ordered In$_{0.8}$Al$_{0.2}$P$_{0.8}$Sb$_{0.2}$ (space group I-4m2, tetragonal), point defect $\mathrm{Se_{P}}$ (next to 4 In), 1 out of 12 by r2SCAN meta-GGA => substitution energy 0.37 eV
GaAlBAs2P (space group C2) by HSE06 hybrid DFT => V/N 18.7 Å3/atom
(10-11) IrRu$_4$ surface (space group R-3m, rhombohedral), 4.6 Å thick layer by r2SCAN meta-GGA => average nearest-neighbor distance ⟨d$_{NN}$⟩ 2.338 Å, film thickness (nucleus to nucleus) 2.984 Å, min. internuclear distance 2.271 Å
AlAgZr, film with its surfaces parallel to the (001) planes, thickness: approx. 11 Å, indexing: ordered cell, substitution: Cu for outermost Ag by r2SCAN meta-GGA => N(E) within ~0.2 eV of E$_F$ 0.562 states/eV per atom
ZnCd$_2$Mg$_3$Te$_6$ (space group P-4m2, tetragonal), point defect $\mathrm{As_{Te}}$ (site 2 of 3), 1 out of 24 by DFT-LDA (remark: doubtful: it includes the strain energy of another functional's geometry) => substitution energy 1.65 eV
ZrScSe$_3$ (space group P-6c2, hexagonal) by HISS => N(E) within ~0.4 eV of E$_F$ 0.213 states/eV per atom
PbIn$_7$O$_{12}$ (space group P1, triclinic), mid pair by r2SCAN meta-GGA => minimum Pb–Pb separation 3.990 Å
Y5Te (space group P4/mmm), (110) surface, 13.4 Å film by r2SCAN meta-GGA => surface energy γ 0.88 J/m2
(001) indium dibromide surface (space group Pnna, orthorhombic), 5.2 Å thick layer by DFT (PBEsol) => IP 6.33 eV
CuSrGe (space group P4/nmm, tetragonal) by HSE06 hybrid DFT => N(E) within ~0.4 eV of E$_F$ 0.401 states/eV per atom
(010) MnCuSrSe$_3$ surface (space group P2$_1$/m, monoclinic), 7.8 Å thick layer by HSE06 hybrid DFT (remark: doubtful: it includes the strain energy of another functional's geometry) => surface energy γ 0.47 J/m2
(100) TcSrO$_3$ surface (space group C2/m, monoclinic), 12.2 Å thick layer by DFT (PBEsol) => E$_{vac}$ − E$_{CBM}$ 3.12 eV
(100) Rh$_2$Sb surface (space group Pnma, orthorhombic), 5.7 Å thick layer by DFT (PBEsol) => computed energy band gap 0.00 eV
Cu$_2$MgCa$_2$ (space group P-3m1, trigonal), point defect $\mathrm{N_{i}}^{0}$, 30-atom simulation cell, with respect to the elemental phases by HSE06 hybrid DFT (remark: doubtful: it includes the strain energy of another functional's geometry) => defect formation energy -1.30 eV
Ga$_2$In$_5$P$_7$ (space group R3m, rhombohedral), point defect $\mathrm{Ge_{Ga}}$ (site 2 of 2), 1 out of 6 by r2SCAN meta-GGA => length of lattice vector a 4.104 Å, unit-cell parameter c 69.99 Å, average distance from the dopant site to its 4 nearest neighbors 2.491 Å, change in average atomic volume 0.517 %
(010) MnCaF$_6$ surface (space group C2/m, monoclinic), 8.6 Å thick layer by r2SCAN meta-GGA => E$_{vac}$ − E$_{CBM}$ 6.26 eV
Al$_4$Co$_2$Ir (space group R-3m, rhombohedral), point defect $\mathrm{Co_{Ir}}^{0}$, supercell size: 28 atoms by v2-sregTM => N(E) within ~0.4 eV of E$_F$ 0.625 states/eV per atom
TiCoP (space group Pnma), (010) surface, 5.3 Å film by DFT-LDA => WF 4.46 eV
(11-20) Sc$_2$MgSe surface (space group R-3m, rhombohedral), 5.4 Å thick layer by r²SCAN+D3(BJ)-ATM => WF 3.21 eV
GaSrSi (space group I4$_1$md, tetragonal), point defect $\mathrm{Y_{Sr}}$, 1 out of 10 by r2SCAN meta-GGA => length of lattice vector a 4.357 Å, unit-cell parameter c 14.61 Å, average distance from the dopant site to its 12 nearest neighbors 3.216 Å, change in average atomic volume -1.994 %
BiInMn2O6 (space group R3), Co substituting for Mn (site 1 of 2), 1 in 8 by DFT (PBEsol) => substitution energy 1.72 eV
GaPt$_5$As (space group P4/mmm, tetragonal), point defect $\mathrm{V_{As}}^{0}$, 28-atom simulation cell, with respect to the elemental phases by PET-OMAD-S (machine-learned potential) => defect formation energy 2.48 eV
Au$_5$MgAs (space group P4/mmm, tetragonal), point defect $\mathrm{V_{Mg}}^{0}$, 28-atom simulation cell, with respect to the elemental phases by HSE06 hybrid DFT (remark: doubtful: it includes the strain energy of another functional's geometry) => defect formation energy 1.96 eV
GaRu$_2$Y$_5$ (space group Fmmm, orthorhombic), point defect $\mathrm{Al_{Ga}}$, 1 out of 4 by PET-MAD-S 1.6 (machine-learned potential) => substitution energy 0.47 eV